Computed values

At the PBE+D3(BJ) level, MoSTe (P6$_3$mc, no. 186) shows a CBM effective mass of 0.51 m_0.